DFT results

monoclinic CrSb2S4Br (space group C2/m) | r2SCAN+rVV10 | effective mass of electrons: 1.40 mₑ
triclinic Ca2MnSbO6 (space group P-1) | r2SCAN+U | effective mass of electrons: 2.10 mₑ
triclinic US4Cl (space group P-1) | r2SCAN+rVV10 | effective mass of electrons: 6.50 mₑ
monoclinic K2PaS3 (space group C2/m) | r2SCAN+rVV10 | effective mass of electrons: 7.00 mₑ
monoclinic RaTeO3 (space group P2_1/m) | r²SCAN | effective mass of electrons: 2.30 mₑ
monoclinic In2GaF5 (space group C2/c) | r2SCAN+rVV10 | effective mass of electrons: 0.57 mₑ
Cs2WI2Cl4 (space group I4/mmm) | r2SCAN+U+rVV10 | effective mass of electrons: 4.70 mₑ
monoclinic RbCdBe2F8 (space group C2/m) | r²SCAN | effective mass of electrons: 25.00 mₑ
orthorhombic GaCrF5 (space group Immm) | r2SCAN+U | effective mass of electrons: 1.50 mₑ
C10H16O5 (space group P-1) | r2SCAN+rVV10 | effective mass of electrons: 5.50 mₑ
triclinic C13H9N5O2 (space group P-1) | r2SCAN+rVV10 | effective mass of electrons: 5.30 mₑ
BaZnSi3O8 (space group P-1) | r²SCAN | effective mass of electrons: 0.48 mₑ
Na2TlMoF6 (space group P21/c) | r2SCAN+U | effective mass of electrons: 0.91 mₑ
trigonal Cs3KAg2F9 (space group P-3m1) | r²SCAN | effective mass of electrons: 5.70 mₑ
monoclinic C5H5Cl2CuNO (space group P2_1/c) | r2SCAN+rVV10 | effective mass of electrons: 21.00 mₑ
tetragonal Ca2MnO3Cl (space group P4/nmm) | r2SCAN+U+rVV10 | effective mass of electrons: 1.20 mₑ